| compound | space group | case | theory | remark | result |
|---|---|---|---|---|---|
| rhombohedral Pt₂PdSi₄ | No. 166 | - | HSE06 hybrid DFT | - | calculated band gap 0.00 eV |
| Ta2MnFe | P4/mmm | - | HSE06 hybrid DFT | - | near-Fermi-level density of states (DOS, window half-width ≈ 0.2 eV) 0.424 states/eV per atom; spin polarisation of the electronic states near the Fermi level 64.54 %; maximum local spin moment 2.039 μ_B |
| orthorhombic ordered Ta₀.₅Nb₀.₅MoS₄ | No. 25 | Bi_Nb, on 1 of 4 sublattice sites | rVV10 | - | near-Fermi-level density of states (DOS, window half-width ≈ 0.4 eV) 0.256 states/eV per atom |
| cubic ordered CdS₀.₂₅Te₀.₇₅ | No. 215 | - | HSE06 hybrid DFT | - | average volume per atom 32.7 Å3/atom |
| orthorhombic IrAl₂ | No. 63 | - | DFT (PBEsol) | - | near-Fermi-level density of states (DOS, window half-width ≈ 0.4 eV) 0.223 states/eV per atom |
| BaCo2Si2 | I4/mmm | - | v2-sregTM | - | near-Fermi-level density of states (DOS, window half-width ≈ 0.2 eV) 0.349 states/eV per atom |
| La8Sn5P | I-4 | neutral Sn interstitial, 28-atom cell | optB88-vdW | - | near-Fermi-level density of states (DOS, window half-width ≈ 0.4 eV) 0.810 states/eV per atom |
| Ge8SSe6Te | Pm | - | DFT-LDA | - | calculated max. energy gap near EF 0.735 eV; calculated ε(lowest unoccupied) − ε(highest occupied) 0.735 eV |
| Fe2PdAl2B2 | Cmmm | (100) surface, 5.8 Å film | DFT (PBEsol) | - | work function φ 4.49 eV |
| cubic Co₃GaC | No. 221 | Si_Ga, on 1 of 7 sublattice sites | DFT (PBEsol) | - | near-Fermi-level density of states (DOS, window half-width ≈ 0.4 eV) 0.774 states/eV per atom |
| monoclinic Ni₅As₂ | No. 15 | v_Ni⁰ (13-fold site), 28-atom simulation cell | r2SCAN+rVV10 | - | near-Fermi-level density of states (DOS, window half-width ≈ 0.4 eV) 0.635 states/eV per atom |
| Nb₂WS₄Se₂ | - | Sb_Se in a sheet, on 1 of 8 sublattice sites | HSEsol | - | near-Fermi-level density of states (DOS, window half-width ≈ 0.4 eV) 0.325 states/eV per atom |
| Pt7Cu | Fm-3m | Re substituting for Cu, 1 in 4 | HSE06 hybrid DFT | doubtful | near-Fermi-level density of states (DOS, window half-width ≈ 0.4 eV) 0.863 states/eV per atom |
| monoclinic BiSb₂GaTe₆ | No. 8 | - | r2SCAN+D3(BJ) | - | ΔEf -0.18 eV atom⁻¹ |
| Ta₃Pt₄ | - | (110) surface slab, thickness of about 7 Å, with substitution of the outermost Ta by Ti | DFT (PBEsol) | - | mean nearest-neighbour distance 2.591 Å; thickness t measured between outermost atomic centres 4.670 Å; nearest-neighbour distance from a substitution site to the rest of the slab 2.511 Å |
| tetragonal RuAl₂ | No. 139 | (001) surface plane, 8.4 Å slab | revTPSS | - | work function φ 3.02 eV |